Computed values

Calculations on an O atom (of a hydroxyl; neighbours In at 2.07 Å (which has 5 O), In at 2.15 Å (6 O); H at 0.989 Å; 0.99 Å from the defect) at interstitial H (charge +1; as a hydroxyl; nearest metals Zn at 2.4 Å, In at 2.6 Å, In at 2.7 Å, In at 2.7 Å and Zn at 3.0 Å) in amorphous In-Zn oxide (In:Zn = 2:1) (1 eV broadening, energy scale calibrated to ZnO's measured peak) with r2SCAN with a full core hole (remark: such values missed their lab check; a learned potential made the glass; includes a lasting rearrangement of the glass) yield an O K-edge absorption threshold (taken at a cross-section of 0.25 Mb) of 533.65 eV, an O K-edge XAS centroid (528–548 eV) of 539.20 eV, an E_peak (O K-edge XAS, peak 1 of 2) of 535.5 eV and a position of the 2nd of 2 oxygen K-edge absorption peaks of 538.1 eV.
Calculations on an O atom (neighbours In at 2.13 Å (which has 6 O), In at 2.19 Å (6 O), In at 2.25 Å (6 O), In at 2.28 Å (6 O)) in amorphous In2O3 (defect-free, quenched sample 7, 1 eV broadening, energy scale calibrated to ZnO's measured peak) with r2SCAN with half a core hole (remark: such values missed their lab check; a learned potential made the glass) yield an O K-edge absorption threshold (taken at a cross-section of 0.25 Mb) of 531.23 eV, an O K-edge XAS centroid (528–548 eV) of 538.32 eV, an E_peak (O K-edge XAS, peak 1 of 2) of 533.4 eV and a position of the 2nd of 2 oxygen K-edge absorption peaks of 537.8 eV.
Calculations on an O atom (of a hydroxyl; neighbours In at 2.05 Å (which has 6 O), In at 2.12 Å (6 O); H at 0.978 Å; 0.98 Å from the defect) at interstitial H (charge +1; as a hydroxyl; nearest metals Ga at 2.3 Å, In at 2.5 Å, Zn at 2.5 Å, In at 2.8 Å and In at 3.4 Å) in InGaZnO4 (amorphous) (1 eV broadening applied, energy calibrant: measured ZnO peak) with r2SCAN with a full core hole (remark: such values missed their lab check; a learned potential made the glass; includes a lasting rearrangement of the glass) yield an O K-edge absorption threshold (taken at a cross-section of 0.25 Mb) of 533.33 eV, an O K-edge XAS centroid (528–548 eV) of 539.49 eV, an E_peak (O K-edge XAS, peak 1 of 2) of 535.8 eV and a position of the 2nd of 2 oxygen K-edge absorption peaks of 539.8 eV.
With LAK with a full core hole on r2SCAN geometries, we obtain for an O atom (neighbours Ga at 1.88 Å (which has 5 O), Zn at 1.95 Å (4 O), Zn at 2.00 Å (4 O), In at 2.42 Å (6 O)) in amorphous phase of In-Ga-Zn-O with 1:4:1 cation stoichiometry (pristine structure from quench run 3, 1 eV line broadening, absolute energy scale set by the measured peak of ZnO) (remark: such values missed their lab check; a learned potential made the glass) an O K-edge absorption threshold (taken at a cross-section of 0.25 Mb) of 531.94 eV, an O K-edge XAS centroid (528–548 eV) of 538.81 eV, an E_peak (O K-edge XAS, peak 1 of 4) of 534.8 eV, a position of the 2nd of 4 oxygen K-edge absorption peaks of 538.4 eV, an O K-edge XANES peak position (peak 3 of 4) of 541.7 eV and an energy position of peak 4 of 4 in the O K-edge X-ray absorption near-edge structure of 543.6 eV.
Calculations on an O atom (neighbours Ga at 1.83 Å (which has 4 O), Zn at 1.89 Å (4 O), Ga at 1.90 Å (5 O)) in amorphous gallium-zinc oxide (1:1 Ga:Zn) (pristine structure from quench run 4, 1 eV line broadening, absolute energy scale set by the measured peak of ZnO) with r2SCAN with a full core hole (remark: such values missed their lab check; a learned potential made the glass) yield an O K-edge absorption threshold (taken at a cross-section of 0.25 Mb) of 532.43 eV, an O K-edge XAS centroid (528–548 eV) of 539.03 eV, an E_peak (O K-edge XAS, peak 1 of 5) of 534.1 eV, a position of the 2nd of 5 oxygen K-edge absorption peaks of 536.6 eV, an O K-edge XANES peak position (peak 3 of 5) of 538.2 eV and an energy position of peak 4 of 5 in the O K-edge X-ray absorption near-edge structure of 540.6 eV.
With r2SCAN with half a core hole, we obtain for an O atom (neighbours Ga at 1.92 Å (which has 5 O), Zn at 1.97 Å (5 O), Zn at 1.98 Å (4 O), Zn at 2.08 Å (4 O)) in amorphous phase of In-Ga-Zn-O with 1:3:6 cation stoichiometry (pristine structure from quench run 5, 1 eV line broadening, absolute energy scale set by the measured peak of ZnO) (remark: such values missed their lab check; a learned potential made the glass) an O K-edge absorption threshold (taken at a cross-section of 0.25 Mb) of 532.30 eV, an O K-edge XAS centroid (528–548 eV) of 539.10 eV, an E_peak (O K-edge XAS, peak 1 of 3) of 534.5 eV, a position of the 2nd of 3 oxygen K-edge absorption peaks of 538.4 eV and an O K-edge XANES peak position (peak 3 of 3) of 541.0 eV.
Calculations on the mean spectrum of 8 random O atoms in amorphous In-Ga-Zn oxide (In:Ga:Zn = 2:1:1) (defect-free, quenched sample 7, 1 eV broadening, energy scale calibrated to ZnO's measured peak) with LAK with a full core hole on r2SCAN geometries (remark: such values missed their lab check; a learned potential made the glass) yield an O K-edge absorption threshold (taken at a cross-section of 0.25 Mb) of 531.79 eV, an O K-edge XAS centroid (528–548 eV) of 538.40 eV, an E_peak (O K-edge XAS, peak 1 of 2) of 533.5 eV and a position of the 2nd of 2 oxygen K-edge absorption peaks of 536.2 eV.
With LAK with a full core hole on r2SCAN geometries, we obtain for an O atom (neighbours Zn at 1.92 Å (which has 4 O), Zn at 1.93 Å (4 O), Zn at 1.98 Å (4 O), Zn at 2.11 Å (5 O)) in amorphous indium-zinc oxide (1:5 In:Zn) (pristine structure from quench run 6, 1 eV line broadening, absolute energy scale set by the measured peak of ZnO) (remark: such values missed their lab check; a learned potential made the glass) an O K-edge absorption threshold (taken at a cross-section of 0.25 Mb) of 531.72 eV, an O K-edge XAS centroid (528–548 eV) of 538.57 eV, an E_peak (O K-edge XAS, peak 1 of 3) of 534.5 eV, a position of the 2nd of 3 oxygen K-edge absorption peaks of 537.5 eV and an O K-edge XANES peak position (peak 3 of 3) of 540.3 eV.
Calculations on an O atom (neighbours Ga at 1.91 Å (which has 4 O), Zn at 2.08 Å (4 O), In at 2.25 Å (5 O), In at 2.31 Å (5 O); 2.26 Å from the defect) at an O vacancy (charge +2; the missing O was bonded to 1 In and 2 Ga; nearest metals In at 2.2 Å, Ga at 2.2 Å, Ga at 2.3 Å, In at 3.4 Å and Zn at 3.4 Å) in amorphous phase of In-Ga-Zn-O with 2:3:1 cation stoichiometry (1 eV broadening applied, energy calibrant: measured ZnO peak) with r2SCAN with a full core hole (remark: such values missed their lab check; a learned potential made the glass) yield an O K-edge absorption threshold (taken at a cross-section of 0.25 Mb) of 531.84 eV, an O K-edge XAS centroid (528–548 eV) of 538.20 eV, an E_peak (O K-edge XAS, peak 1 of 2) of 534.5 eV and a position of the 2nd of 2 oxygen K-edge absorption peaks of 538.2 eV.
With r2SCAN with half a core hole, we obtain for an O atom (neighbours Zn at 1.94 Å (which has 4 O), In at 2.10 Å (6 O), In at 2.13 Å (6 O), In at 2.32 Å (6 O)) in amorphous phase of In-Ga-Zn-O with 2:1:3 cation stoichiometry (pristine structure from quench run 1, 1 eV line broadening, absolute energy scale set by the measured peak of ZnO) (remark: such values missed their lab check; a learned potential made the glass) an O K-edge absorption threshold (taken at a cross-section of 0.25 Mb) of 531.79 eV, an O K-edge XAS centroid (528–548 eV) of 538.68 eV, an E_peak (O K-edge XAS, peak 1 of 2) of 533.6 eV and a position of the 2nd of 2 oxygen K-edge absorption peaks of 539.3 eV.
Calculations on an O atom (of a hydroxyl; neighbours Ga at 1.90 Å (which has 5 O), In at 2.08 Å (5 O); H at 0.987 Å; 0.99 Å from the defect) at interstitial H (charge +1; as a hydroxyl; nearest metals Ga at 2.5 Å, In at 2.7 Å, In at 2.8 Å, Ga at 3.1 Å and In at 3.1 Å) in amorphous indium-gallium oxide (2:1 In:Ga) (1 eV broadening applied, energy calibrant: measured ZnO peak) with r2SCAN with a full core hole (remark: such values missed their lab check; a learned potential made the glass; includes a lasting rearrangement of the glass) yield an O K-edge absorption threshold (taken at a cross-section of 0.25 Mb) of 533.59 eV, an O K-edge XAS centroid (528–548 eV) of 539.56 eV, an E_peak (O K-edge XAS, peak 1 of 3) of 536.4 eV, a position of the 2nd of 3 oxygen K-edge absorption peaks of 539.0 eV and an O K-edge XANES peak position (peak 3 of 3) of 547.0 eV.
With r2SCAN with a full core hole, we obtain for an O atom (neighbours Zn at 1.98 Å (which has 5 O), Zn at 2.02 Å (4 O), In at 2.11 Å (6 O), In at 2.40 Å (6 O)) in amorphous indium-zinc oxide (5:1 In:Zn) (pristine structure from quench run 7, 1 eV line broadening, absolute energy scale set by the measured peak of ZnO) (remark: such values missed their lab check; a learned potential made the glass) an O K-edge absorption threshold (taken at a cross-section of 0.25 Mb) of 531.57 eV, an O K-edge XAS centroid (528–548 eV) of 538.34 eV, an E_peak (O K-edge XAS, peak 1 of 4) of 534.5 eV, a position of the 2nd of 4 oxygen K-edge absorption peaks of 536.5 eV, an O K-edge XANES peak position (peak 3 of 4) of 539.6 eV and an energy position of peak 4 of 4 in the O K-edge X-ray absorption near-edge structure of 544.3 eV.